reaction Al(N(CH3)2)2(CH3O)* → Al(N(CH3)2)(CH3O)* + N(CH3)2* on Al-terminated D023-ZrAl3(110) | harmonic transition-state theory on optB88-vdW//rev-vdW-DF2 (remark: the same calculation in rev-vdW-DF2 missed its lab check on barriers) | log10(k_1/s⁻¹), forward step, T = 200 °C 6.1 | log10(k_1/s⁻¹), forward step, T = 300 °C 7.6 | log10(k_1/s⁻¹), forward step, T = 400 °C 8.6 | base-10 logarithm of the per-site reverse rate constant in s⁻¹ at 300 °C and unit coverages 6.9 | log10 of the reactive sticking probability at 300 °C 0.0
on Mo(110), the step Mo(cyclo-CCHCHCHCH)(CO)2(NO)(a) → Mo(CO)2(NO)(a) + cyclo-CCHCHCHCH(a) | harmonic transition-state theory on rev-vdW-DF2 (remark: this method missed its lab check on barriers; a ligand is bound by another atom than usual; an adsorbate's ring lies on the surface, and has nearly left its metal; the barrier may be far too high, as the path may not begin at the reactant's lowest pose) | log10(k_1/s⁻¹), forward step, T = 200 °C -1.4 | log10(k_1/s⁻¹), forward step, T = 300 °C 1.2 | log10(k_1/s⁻¹), forward step, T = 400 °C 2.9
reaction Ir(MeCp)(chd)* + O* → Ir(MeCp)* + cyclo[CH(O)CHCH2CH2CHCH]* on Ir(100), chd: 1,3-cyclohexadiene | harmonic transition-state theory on r2SCAN+rVV10//rev-vdW-DF2 (remark: the same calculation in rev-vdW-DF2 missed its lab check on barriers; an adsorbate's ring lies on the surface, and has nearly left its metal; the path may rise further; the barrier may be far too high, as the path may not begin at the reactant's lowest pose; only an estimate, as no saddle converged) | log10 of the forward rate constant in site⁻¹ s⁻¹ at 200 °C and unit coverages -2.4 | log10 of the forward rate constant in site⁻¹ s⁻¹ at 300 °C and unit coverages 0.2 | log10 of the forward rate constant in site⁻¹ s⁻¹ at 400 °C and unit coverages 2.1
surface dissociation step CH2CH* + * → C2H2* + H* on Al/Ru-terminated RuAl(110) | harmonic transition-state theory on r2SCAN+rVV10//rev-vdW-DF2 (remark: the same calculation in rev-vdW-DF2 missed its lab check on barriers; the saddle is mainly another motion than the bond's breaking; the slab's lower magnetic state isn't used) | log10(k_1/s⁻¹), forward step, T = 200 °C 9.8 | log10(k_1/s⁻¹), forward step, T = 300 °C 10.3 | log10(k_1/s⁻¹), forward step, T = 400 °C 10.6 | base-10 logarithm of the per-site reverse rate constant in s⁻¹ at 300 °C and unit coverages 1.1
reaction Mo(N(CH3)2)4* + H* → Mo(N(CH3)2)3* + HN(CH3)2* on Mo/Si-terminated tetragonal MoSi2(110) | harmonic transition-state theory on RPBE//rev-vdW-DF2 (remark: the saddle is only one stage's, and another may be higher; DFT didn't follow the whole path) | log10 of the forward rate constant in site⁻¹ s⁻¹ at 200 °C and unit coverages 0.0 | log10 of the forward rate constant in site⁻¹ s⁻¹ at 300 °C and unit coverages 2.2 | log10 of the forward rate constant in site⁻¹ s⁻¹ at 400 °C and unit coverages 3.9 | base-10 logarithm of the per-site reverse rate constant in s⁻¹ at 300 °C and unit coverages -12.0
reaction Ni(CH2CHCH2)(Cp)* → Ni(Cp)* + CH2CHCH2* on Ni/Si-terminated NiSi(111) precovered with 1.9 (Cp) per nm², periodic surface cell of 1.54 square nanometres | harmonic transition-state theory on RPBE//rev-vdW-DF2 (remark: DFT didn't follow the whole path; may be too fast, as any rise to the separated fragments isn't counted) | log10(k_1/s⁻¹), forward step, T = 200 °C 12.1 | log10(k_1/s⁻¹), forward step, T = 300 °C 12.3 | log10(k_1/s⁻¹), forward step, T = 400 °C 12.5 | common logarithm of the reaction probability per surface collision from the gas phase at 300 °C, layer blocking not included -5.1
the reaction SiH3N(C(CH3)(NCH(CH3)2))(CH(CH3)2)* → SiH2N(C(CH3)(NCH(CH3)2))(CH(CH3)2)* + H* on Si-terminated CoSi2(111) | harmonic transition-state theory on rev-vdW-DF2 (remark: this method missed its lab check on barriers; a lower, chelated state may have been missed) | log10(k_1/s⁻¹), forward step, T = 200 °C 7.6 | log10(k_1/s⁻¹), forward step, T = 300 °C 8.4 | log10(k_1/s⁻¹), forward step, T = 400 °C 8.9
surface reaction (CH3)3CNH2_ads → CH3C(CH2)(CH3)NH2_ads + H_ads on Ru(0001) with 7.9 × 10¹⁴ cm⁻² of preadsorbed NH, periodic surface cell of 1.02 square nanometres | harmonic transition-state theory on rev-vdW-DF2 (remark: this method missed its lab check on clean surfaces' barriers; the layer rearranges into a higher form than its reference, and a lower one may exist; may be too fast, as any rise to the separated fragments isn't counted) | log10(k_1/s⁻¹), forward step, T = 200 °C 5.5 | log10(k_1/s⁻¹), forward step, T = 300 °C 6.7 | log10(k_1/s⁻¹), forward step, T = 400 °C 7.6
dissociation of adsorbed OH into adsorbed H and O on Al-terminated NiAl(100) | harmonic transition-state theory on optB88-vdW//rev-vdW-DF2 (remark: the same calculation in rev-vdW-DF2 missed its lab check on barriers) | log10(k_1/s⁻¹), forward step, T = 200 °C 6.8 | log10(k_1/s⁻¹), forward step, T = 300 °C 7.9 | log10(k_1/s⁻¹), forward step, T = 400 °C 8.7 | base-10 logarithm of the per-site reverse rate constant in s⁻¹ at 300 °C and unit coverages 1.8
the reaction Pt(cyclo[CH2CH2CHCHCH2CHCHCH])* → Pt* + cyclo[CH2CH2CHCHCH2CHCHCH]* on Pt(111) | harmonic transition-state theory on rev-vdW-DF2 (remark: this method missed its lab check on barriers; the saddle has no imaginary mode on a rigid slab; the barrier may be too low, as DFT didn't follow the whole path; the barrier may be far too high, as the path may not begin at the reactant's lowest pose; DFT didn't follow the whole path) | log10(k_1/s⁻¹), forward step, T = 200 °C -1.3 | log10(k_1/s⁻¹), forward step, T = 300 °C 1.2 | log10(k_1/s⁻¹), forward step, T = 400 °C 2.9 | base-10 logarithm of the per-site reverse rate constant in s⁻¹ at 300 °C and unit coverages 5.8
CHCHCCHCHCHO* → CHCHCCHCHCO* + H* on Rh(100) | harmonic transition-state theory on rev-vdW-DF2 (remark: this method missed its lab check on barriers) | log10(k_1/s⁻¹), forward step, T = 200 °C 11.7 | log10(k_1/s⁻¹), forward step, T = 300 °C 12.0 | log10(k_1/s⁻¹), forward step, T = 400 °C 12.2 | base-10 logarithm of the per-site reverse rate constant in s⁻¹ at 300 °C and unit coverages 7.1
the reaction SiH3Cl* → SiH2Cl* + H* on Si-terminated NbSi2(10-12) precovered with 9.1 Cl per nm², 1.53 nm² cell | harmonic transition-state theory on r2SCAN+rVV10//rev-vdW-DF2 (remark: the same calculation in rev-vdW-DF2 missed its lab check on clean surfaces' barriers; the surface itself rearranges; the layer rearranges into a lower form than its reference; an adsorbed state may be short-lived; the layer has a lower arrangement that the search missed; counts from the reactant's rearranged layer; the top may be too high, as its layer is in a higher form than the reactant's; the search may have missed a lower arrangement of the layer; may include a further rebuilding of the surface; the barrier may be far too high, as the top wasn't joined to the reactant; no saddle, as the path falls straight to the products) | log10(k_1/s⁻¹), forward step, T = 200 °C 5.7 | log10(k_1/s⁻¹), forward step, T = 300 °C 6.4 | log10(k_1/s⁻¹), forward step, T = 400 °C 6.9
hydrogen transfer to the surface (AlH(CH3)2* → Al(CH3)2* + H*) on Al-terminated Al3Ta(110) with an initial Al adatom density of 17.2 nm⁻², periodic surface cell of 1.4 square nanometres | harmonic transition-state theory on r2SCAN+rVV10//rev-vdW-DF2 (remark: the same calculation in rev-vdW-DF2 missed its lab check on clean surfaces' barriers) | log10(k_1/s⁻¹), forward step, T = 200 °C 7.6 | log10(k_1/s⁻¹), forward step, T = 300 °C 8.4 | log10(k_1/s⁻¹), forward step, T = 400 °C 9.0 | base-10 logarithm of the per-site reverse rate constant in s⁻¹ at 300 °C and unit coverages 7.6 | log10 of the reactive sticking probability at 300 °C 0.0
CH3C(CH3)N(ads) → CH3C(CH2)N(ads) + H(ads) on Al/Cu-terminated η2-CuAl(001) in the b < c < a axis setting | harmonic transition-state theory on rev-vdW-DF2 (remark: this method missed its lab check on barriers) | log10(k_1/s⁻¹), forward step, T = 200 °C 1.7 | log10(k_1/s⁻¹), forward step, T = 300 °C 3.5 | log10(k_1/s⁻¹), forward step, T = 400 °C 4.7 | base-10 logarithm of the per-site reverse rate constant in s⁻¹ at 300 °C and unit coverages 3.6
F loss from SiCl2F* to give SiCl2* and F* on the Si-terminated (210) facet of HfSi (axis convention b < c < a) | harmonic transition-state theory on optB88-vdW//rev-vdW-DF2 (remark: the same calculation in rev-vdW-DF2 missed its lab check on barriers) | log10(k_1/s⁻¹), forward step, T = 200 °C 7.1 | log10(k_1/s⁻¹), forward step, T = 300 °C 8.1 | log10(k_1/s⁻¹), forward step, T = 400 °C 8.9 | base-10 logarithm of the per-site reverse rate constant in s⁻¹ at 300 °C and unit coverages 7.5
Cu(dmap)2(ads) → Cu(CH3N(CH3)CH2CH(CH2)O)(dmap)(ads) + H(ads) on θ-CuAl2(001) with Al termination and 3.8 CH3/nm² preadsorbed, 1.83 nm² cell, dmap: 1-dimethylamino-2-propoxide | harmonic transition-state theory on rev-vdW-DF2 (remark: this method missed its lab check on clean surfaces' barriers; the surface itself rearranges; the layer rearranges into a higher form than its reference, and a lower one may exist; a pose with a barely broken bond is lower; an adsorbed state may be short-lived; the search may have missed a lower arrangement of the layer; may be too fast, as any rise to the separated fragments isn't counted) | log10(k_1/s⁻¹), forward step, T = 200 °C -1.3 | log10(k_1/s⁻¹), forward step, T = 300 °C 1.2 | log10(k_1/s⁻¹), forward step, T = 400 °C 2.9